crystal & space group & system & theory & remark & gallium-69 contact hyperfine constant [MHz] & ⁶⁹Ga anisotropic hyperfine parameter b (A∥ = a + 2b) [MHz] \\
\hline
wurtzite GaN & P63mc & As on N's site next to Be on Ga's site, charge 0, spin 1/2, about Cs symmetry, nucleus: Ga with 4 N at 1.97 to 1.98 Å, 3.14 Å from the atom with the most spin & HSE06 & the isotropic part lacks core polarization & -14.7 & 0.92 \\